First-principles data

| Formula | Symmetry | System | Theory | Remark | Result |
|---|---|---|---|---|---|
| Ru | P6<sub>3</sub>/mmc | periodically ordered alloy containing 1 Sc_Ru per 16 Ru lattice sites, cell formula Ru<sub>15</sub>Sc, SG P-6m2, charge 0, tensile axis [0001], other σ<sub>ij</sub> = 0 | RPBE | - | true tensile stress (at 1% tensile strain) 4.17 GPa; true tensile stress (at 2.5% tensile strain) 9.89 GPa; true tensile stress (at 5% tensile strain) 17.9 GPa; true tensile stress (at 7.5% tensile strain) 23.9 GPa; true tensile stress (at 10% tensile strain) 26.9 GPa; true tensile stress (at 12.5% tensile strain) 27.9 GPa |
| AlN | F-43m | under uniaxial tension along [110], all other stress components relaxed | RPBE | - | true tensile stress (at 15% tensile strain) 28.0 GPa; true tensile stress (at 17.5% tensile strain) 29.7 GPa; true tensile stress (at 19.3% tensile strain) 30.0 GPa; true tensile stress (at 20% tensile strain) 29.9 GPa; true tensile stress (at 21.2% tensile strain) 29.5 GPa |
| V | Im-3m | in tension along [111], other stresses relaxed | PBEsol | - | true tensile stress (at 1% tensile strain) 0.74 GPa; true tensile stress (at 2.5% tensile strain) 2.05 GPa; true tensile stress (at 5% tensile strain) 4.01 GPa; true tensile stress (at 6.2% tensile strain) 4.54 GPa; true tensile stress (at 7.5% tensile strain) 4.93 GPa; true tensile stress (at 10% tensile strain) 7.23 GPa |
| Ge | Fd-3m | ordered alloy with Zn on 1 of 16 Ge sites, neutral Ge15Zn cell of symmetry F-43m, in tension along [111], other stresses relaxed | RPBE | - | true tensile stress (at 1% tensile strain) 0.83 GPa; true tensile stress (at 2.5% tensile strain) 2.21 GPa; true tensile stress (at 5% tensile strain) 4.04 GPa; true tensile stress (at 7.5% tensile strain) 6.06 GPa; true tensile stress (at 10% tensile strain) 7.54 GPa; true tensile stress (at 12.5% tensile strain) 8.92 GPa |
| ZnO | P63mc | wurtzite structure, in uniaxial strain normal to (0001), lateral lattice held | r2SCAN | - | true tensile stress (at 1.2% tensile strain) 2.56 GPa; true tensile stress (at 3% tensile strain) 6.57 GPa; true tensile stress (at 6% tensile strain) 12.8 GPa; true tensile stress (at 9% tensile strain) 18.5 GPa; true tensile stress (at 12% tensile strain) 22.8 GPa; true tensile stress (at 13.5% tensile strain) 23.7 GPa |
| NbAl<sub>3</sub> | I4/mmm | D0₂₂, [111] uniaxial-stress tension (transverse and shear stresses zero) | RPBE | past the first instability in r2SCAN | true tensile stress (at 30% tensile strain) 19.3 GPa |
| NiGe | Pnma | structure type MnP, lattice parameters b < a < c, [010] tensile test under uniaxial stress conditions | r2SCAN | - | true tensile stress (at 1% tensile strain) 1.19 GPa; true tensile stress (at 2.5% tensile strain) 2.89 GPa; true tensile stress (at 5% tensile strain) 5.72 GPa; true tensile stress (at 7.5% tensile strain) 8.58 GPa; true tensile stress (at 8.8% tensile strain) 9.99 GPa; true tensile stress (at 10% tensile strain) 11.3 GPa |
| InP | F-43m | periodically ordered alloy containing 1 Ge_In per 8 In lattice sites, cell formula In<sub>7</sub>GeP<sub>8</sub>, SG F-43m, charge 0, tensile axis [111], other σ<sub>ij</sub> = 0 | PBEsol | - | true tensile stress (at 1% tensile strain) 0.80 GPa; true tensile stress (at 2.5% tensile strain) 2.05 GPa; true tensile stress (at 5% tensile strain) 4.20 GPa; true tensile stress (at 7.5% tensile strain) 6.33 GPa; true tensile stress (at 10% tensile strain) 8.28 GPa; true tensile stress (at 12.5% tensile strain) 9.90 GPa |